compound	symmetry	theory	remark	K/G	longitudinal acoustic velocity [km s⁻¹]	sound velocity v<sub>T</sub> (shear mode) [km s⁻¹]	Debye velocity [km s⁻¹]	Debye temperature [K]	κ<sub>ph</sub>,min [W/m-K]
RhRuHfSc	P4mm	r2SCAN	metallic, and in good metals electrons carry most of the heat	2.20	5.13	2.73	3.05	355	0.90
La<sub>4</sub>GeP<sub>2</sub>Se	P2/m	r2SCAN+rVV10	metallic, and in good metals electrons carry most of the heat	1.70	4.77	2.74	3.04	296	0.61
CoFeP<sub>4</sub>	P2/m	r2SCAN	metallic, and in good metals electrons carry most of the heat	1.18	8.44	5.32	5.86	745	1.9
ZnNi<sub>6</sub>Co	P4/mmm	r2SCAN	metallic, and in good metals electrons carry most of the heat	2.15	6.00	3.22	3.59	484	1.4
AlZn<sub>3</sub>Ag<sub>4</sub>Ba<sub>2</sub>	P-4m2	r2SCAN	metallic, and in good metals electrons carry most of the heat	4.86	3.17	1.27	1.44	150	0.39
CaMg2AsN	P4/mmm	r2SCAN	-	1.19	7.12	4.49	4.94	571	1.4
MgCr<sub>2</sub>Sb<sub>2</sub>P<sub>4</sub>O<sub>16</sub>	P-1	r2SCAN+U	-	2.03	5.11	2.78	3.11	387	1.0
rubidium fluorosulfite	P2<sub>1</sub>/m	r2SCAN	-	1.96	3.20	1.76	1.97	219	0.52
Rh<sub>6</sub>WMg<sub>5</sub>	Immm	r2SCAN	metallic, and in good metals electrons carry most of the heat	1.88	5.35	2.98	3.32	403	1.0
Ca<sub>2</sub>Mn<sub>2</sub>Si<sub>4</sub>O<sub>11</sub>(OH)<sub>4</sub>·2H<sub>2</sub>O	C2	r2SCAN+U	-	1.76	6.98	3.97	4.42	606	1.8
C6H10BaNiO11	Cc	r2SCAN+U+rVV10	-	1.91	4.08	2.27	2.52	347	1.0
Ga<sub>3</sub>PtMg	I4mm	r2SCAN	metallic, and in good metals electrons carry most of the heat	3.23	3.94	1.84	2.07	237	0.63
Au<sub>3</sub>CoSc<sub>4</sub>	P4/mmm	r2SCAN	metallic, and in good metals electrons carry most of the heat	2.41	4.33	2.24	2.51	282	0.70
CaRu2GaC	Cmcm	r2SCAN	metallic, and in good metals electrons carry most of the heat	2.91	5.59	2.71	3.05	362	0.97
VFe4Ni3	Immm	r2SCAN	metallic, and in good metals electrons carry most of the heat	2.57	5.86	2.97	3.33	438	1.3
Fe<sub>8</sub>MnZn<sub>3</sub>O<sub>16</sub>	P-4m2	r2SCAN+U	-	2.50	7.30	3.73	4.18	562	1.7
Na3Ca3AlAs4	P63mc	r2SCAN+rVV10	-	1.74	4.83	2.76	3.07	313	0.68
Al<sub>2</sub>GaLa<sub>2</sub>	C2/m	r2SCAN	metallic, and in good metals electrons carry most of the heat	1.64	4.19	2.43	2.70	270	0.57
Rh<sub>2</sub>Mg<sub>3</sub>	I4/mmm	r2SCAN	metallic, and in good metals electrons carry most of the heat	1.80	5.12	2.89	3.21	380	0.96
Ba4SrGa5Sn	P-6m2	r2SCAN	metallic, and in good metals electrons carry most of the heat	1.39	3.49	2.11	2.34	223	0.44
AlLa<sub>3</sub>Si<sub>2</sub>	Pnma	r2SCAN	metallic, and in good metals electrons carry most of the heat	1.47	4.37	2.61	2.89	286	0.59
Sr4P2IBr	R-3m	r2SCAN+rVV10	-	1.57	4.00	2.35	2.60	242	0.47
ScInF4	#15	r2SCAN	-	1.23	3.67	2.29	2.52	297	0.72
Sr2Ni4InAs3	P-4m2	r2SCAN	metallic, and in good metals electrons carry most of the heat	2.25	4.69	2.48	2.77	315	0.79